{"compound": "CdZn6Se7", "space_group": "R3m, no. 160", "system": "+0.75% biaxial strain in the (0001) plane", "method": "HSE", "theoretical E_g [eV]": 1.91}
{"compound": "In2Ga2SSe3", "space_group": "Pm, no. 6", "method": "rev-vdW-DF2", "theoretical E_g [eV]": 0.46}
{"compound": "NiAs-type VS", "method": "HSEsol", "theoretical E_g [eV]": 0.00}
{"compound": "Ba3MoO6", "space_group": "C2/m, no. 12", "system": "+2.25% shear strain between [100] and [010]", "method": "SCAN0", "theoretical E_g [eV]": 4.39}